low-density amorphous structure of InGaZnO<sub>4</sub> at 5.53 grams per cubic centimetre, O atom (bonded to 2 Ga and 1 Zn; 2.96 Å from the defect) at interstitial H (charge +1; as a hydroxyl; nearest metals Zn at 2.3 Å, Ga at 2.4 Å, Zn at 2.8 Å, Zn at 2.9 Å and Zn at 3.1 Å) by r2SCAN (remark: not checked against measurements; a learned potential made the glass; without the cell's charged background, about 0.2 eV higher per unit of positive charge; with the core hole its sign may differ) → initial-state O 1s binding energy relative to the average for oxygen in the defect-free film 0.41 eV, O 1s binding energy shift without final-state effects, relative to the same atom in the absence of the defect 0.03 eV
amorphous In-Zn oxide (In:Zn = 5:1), O atom (bonded to 3 In; 2.78 Å from the defect) at an O vacancy holding one H (charge +1; as H on metal; the missing O was bonded to 4 In; nearest metals In at 2.0 Å, In at 2.2 Å, In at 2.8 Å, In at 3.0 Å and In at 3.6 Å) by r2SCAN (remark: not checked against measurements; a learned potential made the glass; without the cell's charged background, about 0.2 eV higher per unit of positive charge; with the core hole its sign may differ) → initial-state O 1s binding energy relative to the average for oxygen in the defect-free film -0.21 eV, O 1s binding energy shift without final-state effects, relative to the same atom in the absence of the defect 0.24 eV
amorphous oxide of Ga and Zn in the atomic ratio 5:1, O atom (of a hydroxyl; neighbours Ga at 1.95 Å (which has 4 O), Ga at 1.99 Å (5 O); H at 0.977 Å; 0.98 Å from the defect) at interstitial H (charge +1; as a hydroxyl; nearest metals Ga at 2.5 Å, Ga at 2.5 Å, Zn at 2.6 Å, Zn at 2.9 Å and Ga at 3.1 Å) by r2SCAN (remark: not checked against measurements; a learned potential made the glass; without the cell's charged background, about 0.2 eV higher per unit of positive charge; with the core hole its sign may differ) → initial-state O 1s binding energy relative to the average for oxygen in the defect-free film 1.19 eV, O 1s binding energy shift without final-state effects, relative to the same atom in the absence of the defect 1.48 eV
amorphous oxide of In and Ga in the atomic ratio 1:1, O atom (neighbours Ga at 1.86 Å (which has 4 O), Ga at 1.91 Å (5 O), In at 2.14 Å (5 O); 2.58 Å from the defect) at interstitial H (charge -1; as H on metal; nearest metals In at 1.8 Å, Ga at 2.1 Å, In at 2.3 Å, Ga at 3.3 Å and In at 3.4 Å) by r2SCAN (remark: not checked against measurements; a learned potential made the glass; usually not the lowest form at this charge; without the cell's charged background, about 0.2 eV higher per unit of positive charge; with the core hole its sign may differ) → initial-state O 1s binding energy relative to the average for oxygen in the defect-free film -0.74 eV, O 1s binding energy shift without final-state effects, relative to the same atom in the absence of the defect -0.73 eV
amorphous indium gallium zinc oxide with an atomic ratio of In:Ga:Zn = 3:1:1, O atom (bonded to 4 In; 3.29 Å from the defect) at interstitial H (charge -1; as a hydroxyl; nearest metals In at 2.6 Å, In at 2.6 Å, In at 3.2 Å, Ga at 3.3 Å and Zn at 3.7 Å) by r2SCAN (remark: not checked against measurements; a learned potential made the glass; metals trap two of the electrons, and in HSE06 such forms are almost never as stable as charge +1; without the cell's charged background, about 0.2 eV higher per unit of positive charge; with the core hole its sign may differ) → initial-state O 1s binding energy relative to the average for oxygen in the defect-free film -0.19 eV, O 1s binding energy shift without final-state effects, relative to the same atom in the absence of the defect 0.02 eV
amorphous indium gallium zinc oxide with an atomic ratio of In:Ga:Zn = 4:1:1, O atom (bonded to 3 In; 2.67 Å from the defect) at interstitial H (charge -1; as a hydroxyl; nearest metals In at 2.3 Å, Zn at 2.4 Å, In at 2.5 Å, Zn at 2.5 Å and In at 2.7 Å) by r2SCAN (remark: not checked against measurements; a learned potential made the glass; it may ionize in a larger cell; metals trap two of the electrons, and in HSE06 such forms are almost never as stable as charge +1; without the cell's charged background, about 0.2 eV higher per unit of positive charge; with the core hole its sign may differ) → initial-state O 1s binding energy relative to the average for oxygen in the defect-free film -0.45 eV, O 1s binding energy shift without final-state effects, relative to the same atom in the absence of the defect -0.19 eV
amorphous oxide of In and Ga in the atomic ratio 2:1, O atom (bonded to 3 In; 3.97 Å from the defect) at interstitial H (charge +1; as a hydroxyl; nearest metals Ga at 2.4 Å, In at 2.4 Å, Ga at 2.6 Å, Ga at 2.6 Å and In at 2.8 Å) by r2SCAN (remark: not checked against measurements; a learned potential made the glass; includes a lasting rearrangement of the glass; without the cell's charged background, about 0.2 eV higher per unit of positive charge; with the core hole its sign may differ) → initial-state O 1s binding energy relative to the average for oxygen in the defect-free film -0.12 eV, O 1s binding energy shift without final-state effects, relative to the same atom in the absence of the defect 0.26 eV
amorphous indium gallium zinc oxide with an atomic ratio of In:Ga:Zn = 1:4:1, O atom (bonded to 3 Ga; 2.13 Å from the defect) at an O vacancy (charge 0; the missing O was bonded to 3 Ga; nearest metals Ga at 1.4 Å, Ga at 1.6 Å, Ga at 2.1 Å, Ga at 2.8 Å and Ga at 3.4 Å) by r2SCAN (remark: not checked against measurements; a learned potential made the glass; with the core hole its sign may differ) → initial-state O 1s binding energy relative to the average for oxygen in the defect-free film 0.03 eV, O 1s binding energy shift without final-state effects, relative to the same atom in the absence of the defect 0.45 eV
Ga<sub>2</sub>O<sub>3</sub> with an amorphous structure, O atom (bonded to 3 Ga; 3.33 Å from the defect) at interstitial H (charge -1; as a hydroxyl; nearest metals Ga at 2.6 Å, Ga at 2.6 Å, Ga at 2.8 Å, Ga at 2.8 Å and Ga at 2.9 Å) by r2SCAN (remark: not checked against measurements; a learned potential made the glass; metals trap two of the electrons, and in HSE06 such forms are almost never as stable as charge +1; without the cell's charged background, about 0.2 eV higher per unit of positive charge; with the core hole its sign may differ) → initial-state O 1s binding energy relative to the average for oxygen in the defect-free film -0.46 eV, O 1s binding energy shift without final-state effects, relative to the same atom in the absence of the defect 0.01 eV
amorphous indium gallium zinc oxide with an atomic ratio of In:Ga:Zn = 4:2:3, O atom (bonded to 3 In; 2.90 Å from the defect) at an O vacancy (charge +2; the missing O was bonded to 1 In, 1 Ga and 1 Zn; nearest metals Zn at 2.2 Å, In at 2.2 Å, Ga at 2.3 Å, Zn at 3.3 Å and In at 3.4 Å) by r2SCAN (remark: not checked against measurements; a learned potential made the glass; without the cell's charged background, about 0.2 eV higher per unit of positive charge; with the core hole its sign may differ) → initial-state O 1s binding energy relative to the average for oxygen in the defect-free film 0.06 eV, O 1s binding energy shift without final-state effects, relative to the same atom in the absence of the defect 0.11 eV
amorphous In-Zn oxide (In:Zn = 1:5), O atom (bonded to 1 In and 3 Zn; 2.79 Å from the defect) at an O vacancy holding one H (charge +1; as H on metal; the missing O was bonded to 1 In and 3 Zn; nearest metals Zn at 1.9 Å, Zn at 2.0 Å, In at 2.4 Å, Zn at 2.8 Å and Zn at 3.1 Å) by r2SCAN (remark: not checked against measurements; a learned potential made the glass; without the cell's charged background, about 0.2 eV higher per unit of positive charge; with the core hole its sign may differ) → initial-state O 1s binding energy relative to the average for oxygen in the defect-free film 0.14 eV, O 1s binding energy shift without final-state effects, relative to the same atom in the absence of the defect 0.25 eV
amorphous oxide of In and Zn in the atomic ratio 1:1, O atom (bonded to 3 In; 2.71 Å from the defect) at an O vacancy holding one H (charge +1; as H on metal; the missing O was bonded to 1 In and 3 Zn; nearest metals Zn at 1.9 Å, Zn at 2.0 Å, Zn at 2.1 Å, Zn at 2.7 Å and In at 3.0 Å) by r2SCAN (remark: not checked against measurements; a learned potential made the glass; includes a lasting rearrangement of the glass; without the cell's charged background, about 0.2 eV higher per unit of positive charge; with the core hole its sign may differ) → initial-state O 1s binding energy relative to the average for oxygen in the defect-free film -0.07 eV, O 1s binding energy shift without final-state effects, relative to the same atom in the absence of the defect -0.21 eV
amorphous In-Ga-Zn oxide (In:Ga:Zn = 5:1:3), O atom (bonded to 3 In and 1 Zn; 1.74 Å from the defect) at an O vacancy (charge 0; the missing O was bonded to 4 In; nearest metals In at 1.7 Å, In at 1.9 Å, In at 2.1 Å, In at 2.6 Å and Zn at 3.2 Å) by r2SCAN (remark: not checked against measurements; a learned potential made the glass; it may ionize in a larger cell; with the core hole its sign may differ) → initial-state O 1s binding energy relative to the average for oxygen in the defect-free film -0.06 eV, O 1s binding energy shift without final-state effects, relative to the same atom in the absence of the defect -0.11 eV
amorphous In-Ga-Zn oxide (In:Ga:Zn = 1:1:4), O atom (neighbours Zn at 1.93 Å (which has 2 O), Zn at 2.05 Å (4 O), In at 2.14 Å (5 O), In at 2.15 Å (5 O); 3.14 Å from the defect) at an O vacancy (charge 0; the missing O was bonded to 1 In and 3 Zn; nearest metals Zn at 1.5 Å, Zn at 1.7 Å, Zn at 1.8 Å, In at 2.3 Å and Zn at 3.3 Å) by r2SCAN (remark: not checked against measurements; a learned potential made the glass; with the core hole its sign may differ) → initial-state O 1s binding energy relative to the average for oxygen in the defect-free film 0.30 eV, O 1s binding energy shift without final-state effects, relative to the same atom in the absence of the defect 0.52 eV